Calculations on double perovskite calcium orthotellurate with DFT-r2SCAN yield a density of 4.40 g/cc, an energy above the convex hull of competing phases of -72 meV atom⁻¹ and an E_coh of 5.17 eV atom⁻¹.
Calculations on PdNd2BaO5 (space group P4/mbm) with DFT-r2SCAN yield a density of 7.51 g/cc and an energy above the convex hull of competing phases of -36 meV atom⁻¹.
Calculations on InAlF6 (space group R-3) with r²SCAN+rVV10 yield a density of 4.44 g/cc, an energy above the convex hull of competing phases of 3 meV atom⁻¹ and an E_coh of 4.84 eV atom⁻¹.
Calculations on orthorhombic tantalum(V) nitride with DFT-r2SCAN yield a density of 9.95 g/cc, an energy above the convex hull of competing phases of -114 meV atom⁻¹ and an E_coh of 7.25 eV atom⁻¹. In experiments on it, the density is 9.85 g/cm³.